Simulation summary

formula & case & method & remark & result \\
\hline
Pt on Ti's site in amorphous Ti38B25N37 & mean over sites & RPBE on r²SCAN geometries & not checked against measurements; a learned potential made the glass; some hops differ from the host atom's; sites were chosen for an easy hop of the host's atom & E_bind to an adjacent Ti vacancy (> 0 for attraction) -0.22 eV; Q − Q_self for the vacancy hop, with Ti as the self-diffusing atom (barrier difference less binding) 0.14 eV \\
Mo_Ti in a-Ti35Al15N50 & mean over sites & PBEsol on r²SCAN geometries & not checked against measurements; a learned potential made the glass; some hops differ from the host atom's; sites were chosen for an easy hop of the host's atom & E_bind to an adjacent Ti vacancy (> 0 for attraction) -0.04 eV \\
Sn_Ti in a-Ti38B25N37 & mean over sites & RPBE on r²SCAN geometries & not checked against measurements; a learned potential made the glass; some hops don't start from their lowest state; some hops differ from the host atom's; sites were chosen for an easy hop of the host's atom & E_bind to an adjacent Ti vacancy (> 0 for attraction) 0.28 eV; Q − Q_self for the vacancy hop, with Ti as the self-diffusing atom (barrier difference less binding) -1.19 eV \\
La on Ti's site in amorphous TiN & mean over sites & PBEsol on r²SCAN geometries & not checked against measurements; a learned potential made the glass; some hops differ from the host atom's; sites were chosen for an easy hop of the host's atom & E_bind to an adjacent Ti vacancy (> 0 for attraction) 1.24 eV; Q − Q_self for the vacancy hop, with Ti as the self-diffusing atom (barrier difference less binding) -1.95 eV \\